Crystal; Symmetry; Functional; Remark; Result
RaSiO3; P-1; DFT-r2SCAN; -; mean atomic volume 17 Å³ per atom
Ba2CuF6; Cmce, #64; PBE0; the magnetic order is undecided; "max. atomic moment 0.81 μB; saturation magnetisation μ_0M_s 0.08 T; min(E_non-FM) − EFM 0.0 meV per magnetic atom"